[r²SCAN] Co3Ni4Cu3 in P3m1, +2% biaxial strain in the (0001) plane, other dimensions held: mean NN distance = 2.483 Å, d_min(Ni–first shell) = 2.463 Å, distance from Ni to its farthest first-shell neighbor = 2.550 Å
[LDA] Cu3BaO4 in Cmmm, orthorhombic, +1.2% shear strain between [100] and [001]: mean NN distance = 2.003 Å, d_min(Cu–first shell) = 1.887 Å, distance from Cu to its farthest first-shell neighbor = 1.926 Å
[r²SCAN] RuPtCu2Al8 in C222, -2.25% biaxial strain in the (001) plane, other dimensions held: mean NN distance = 2.498 Å, d_min(Al–first shell) = 2.517 Å, distance from Al to its farthest first-shell neighbor = 3.262 Å
[GGA-PBEsol] VSeTe, free-standing 2D crystal, +0.75% uniaxial strain in its plane, at right angles to a shortest lattice vector: mean NN distance = 2.540 Å, thickness between the outermost atoms = 3.316 Å, d_min(V–first shell) = 2.463 Å, distance from V to its farthest first-shell neighbor = 2.700 Å, in-plane strain perpendicular to the loading direction = -0.242 %